When Ac<sub>4</sub>Te<sub>5</sub>S (P2<sub>1</sub>/m) is calculated with r2SCAN+rVV10, the formation energy is -2.02 eV per atom.

When Tl<sub>2</sub>CdSnSe<sub>4</sub> (I-42m) (temperature: 300, doping: 20) is calculated with r2SCAN's bands with HSE06's correction to the gap (with spin-orbit coupling), the calculated band gap with spin-orbit coupling, negative for an overlap is 0.88 eV.

We ran spin-polarised G0W0@r2SCAN on Ca₂MnWO₆ (calcium manganese tungsten oxide) (R3) and found that its margin from the conduction edge up to the lowest empty d level by G0W0 from r2SCAN is 0.00 eV.

We ran r2SCANh on Sr<sub>2</sub>AlSbO<sub>6</sub> (Fm-3m) and found that its calculated least direct gap is 4.20 eV, its density is 5.99 g/cm³ and its energy above competing phases is -32 meV/atom.